{"formula": "bare Si(100), with buckled dimers (p(2×2))", "case": "band of the Mo-O stretch of O bonded to Mo and Si (mixed with the skeletal bend at Si bonded to O and three Si; one mode per cell) at the reacting site after the step MoO2Cl2 → MoO2Cl* + Cl*, 1.2 nm² cell", "xc": "r2SCAN+rVV10", "remark": "not checked against measurements; this method's intensities are noisy on Si and Ge, and weak ones by twofold or more; the product may have lower forms", "IIR per cell (E ⊥ surface) [km/mol]": 0.2}